Computed values

With LAK on r²SCAN geometries, we obtain for an In atom (bonded to 5 O; 3.96 Å from the defect) at an O vacancy (charge +2; the missing O was bonded to 3 Ga; nearest metals Ga at 1.7 Å, Ga at 2.3 Å, Ga at 2.3 Å, Ga at 3.4 Å and Ga at 3.6 Å) in amorphous 1:4:1 indium-gallium-zinc oxide (remark: such values missed their lab check, which had only other elements; a learned potential made the glass) a C_Q (e²qQ/h) of ¹¹⁵In of 203 MHz.

Calculations on an In atom (bonded to 5 O; 3.72 Å from the defect) at interstitial H (charge -1; as H on metal; nearest metals Zn at 1.6 Å, Zn at 1.8 Å, Ga at 2.5 Å, Zn at 3.1 Å and In at 3.2 Å) in amorphous 1:3:6 indium-gallium-zinc oxide with HSE06 on r²SCAN geometries (remark: such values missed their lab check, which had only other elements; a learned potential made the glass; usually not the lowest form at this charge) yield a C_Q (e²qQ/h) of ¹¹⁵In of 178 MHz.

Calculations on an In atom (bonded to 6 O; 3.88 Å from the defect) at an O vacancy (charge +2; the missing O was bonded to 1 In and 2 Ga; nearest metals Ga at 2.2 Å, Ga at 2.3 Å, In at 2.5 Å, Ga at 2.8 Å and Ga at 3.6 Å) in amorphous In-Ga oxide (In:Ga = 1:1) with LAK on r²SCAN geometries (remark: such values missed their lab check, which had only other elements; a learned potential made the glass) yield a C_Q (e²qQ/h) of ¹¹⁵In of 181 MHz.

With r²SCAN, we obtain for an In atom (bonded to 5 O and 1 H; to 5 O without the defect; 2.22 Å from the defect) at an O vacancy holding one H (charge -1; as H on metal; the missing O was bonded to 2 In, 1 Ga and 1 Zn; nearest metals Ga at 1.9 Å, Zn at 2.1 Å, In at 2.2 Å, In at 2.4 Å and In at 3.6 Å) in amorphous 3:2:1 indium-gallium-zinc oxide (remark: such values missed their lab check, which had only other elements; a learned potential made the glass; it may ionize in a larger cell; metals trap two of the electrons, and in HSE06 such forms are almost never as stable as charge +1) a C_Q (e²qQ/h) of ¹¹⁵In of -288 MHz and an asymmetry ηQ of the quadrupole coupling tensor of 0.38.